DFT results

## the reaction Ti(CH3)2Cp2(g) + 16 SiH2I2(g) → TiSi2(s) + 2 SiI4(g) + 12 SiI2(g) + 12 CH4(g)
r2SCAN+rVV10//rev-vdW-DF2 results
remark: this method missed its lab check, putting depositions too far uphill
electronic reaction energy ΔE$_r$: 4.38 eV
ΔG$_{rxn}$ (200 °C, each gas at 1 bar): -0.30 eV
ΔG$_{rxn}$ (300 °C, each gas at 1 bar): -1.57 eV
ΔG$_{rxn}$ (400 °C, each gas at 1 bar): -2.81 eV

## reaction Mo((CH3)3CN)2(N(CH3)2)2(g) + 2 SiH4(g) → MoSi2(s) + 2 (CH3)3CNH2(g) + 2 CH3NCH2(g) + 3 H2(g)
RPBE//rev-vdW-DF2 results
remark: this method missed its lab check, putting depositions too far uphill
electronic reaction energy ΔE$_r$: -1.09 eV
ΔG$_{rxn}$ (200 °C, each gas at 1 bar): -3.63 eV
ΔG$_{rxn}$ (300 °C, each gas at 1 bar): -4.14 eV
ΔG$_{rxn}$ (400 °C, each gas at 1 bar): -4.66 eV

## reaction Ni(EtCp)2(g) + 37/2 O2(g) → Ni(s) + 14 CO2(g) + 9 H2O(g)
optB88-vdW//rev-vdW-DF2 results
remark: this method missed its lab check, putting depositions too far uphill
electronic reaction energy ΔE$_r$: -77.09 eV
ΔG$_{rxn}$ (200 °C, each gas at 1 bar): -78.50 eV
ΔG$_{rxn}$ (300 °C, each gas at 1 bar): -78.89 eV
ΔG$_{rxn}$ (400 °C, each gas at 1 bar): -79.28 eV

## deposition of solid W from gaseous W(CO)$_6$ and N$_2$O by W(CO)$_6$ + 6 N$_2$O → W + 6 CO$_2$ + 6 N$_2$, with all other species gaseous
rev-vdW-DF2 results
remark: this method missed its lab check, putting depositions too far uphill
electronic reaction energy ΔE$_r$: -15.86 eV
ΔG$_{rxn}$ (200 °C, each gas at 1 bar): -19.11 eV
ΔG$_{rxn}$ (300 °C, each gas at 1 bar): -19.75 eV
ΔG$_{rxn}$ (400 °C, each gas at 1 bar): -20.38 eV

## reaction 1/2 [Cu(Me-amd)]2(g) + Al(CH3)3(g) → Cu(s) + Al(Me-amd)(CH3)2(g) + CH3(g), Me-amd: N,N'-dimethylacetamidinate
RPBE//rev-vdW-DF2 results
remark: this method missed its lab check, putting depositions too far uphill
electronic reaction energy ΔE$_r$: -0.11 eV
ΔG$_{rxn}$ (200 °C, each gas at 1 bar): -0.56 eV
ΔG$_{rxn}$ (300 °C, each gas at 1 bar): -0.63 eV
ΔG$_{rxn}$ (400 °C, each gas at 1 bar): -0.71 eV

## reaction MoO2(acac)2(g) + 3 H2O(g) → Mo(s) + 7/2 C2H4(g) + 3 HCHO(g) + 3 O2(g), acac: acetylacetonate
r2SCAN+rVV10//rev-vdW-DF2 results
remark: this method missed its lab check, putting depositions too far uphill
electronic reaction energy ΔE$_r$: 20.12 eV
ΔG$_{rxn}$ (200 °C, each gas at 1 bar): 15.30 eV
ΔG$_{rxn}$ (300 °C, each gas at 1 bar): 14.43 eV
ΔG$_{rxn}$ (400 °C, each gas at 1 bar): 13.57 eV

## reaction 5 TiF4(g) + 112/9 SiCl4(g) + 16 H2(g) → Ti5Si3(s) + 80/9 SiCl2F2(g) + 5/9 SiF4(g) + 32 HCl(g)
rev-vdW-DF2 results
remark: this method missed its lab check, putting depositions too far uphill
electronic reaction energy ΔE$_r$: 21.38 eV
ΔG$_{rxn}$ (200 °C, each gas at 1 bar): 15.12 eV
ΔG$_{rxn}$ (300 °C, each gas at 1 bar): 13.78 eV
ΔG$_{rxn}$ (400 °C, each gas at 1 bar): 12.44 eV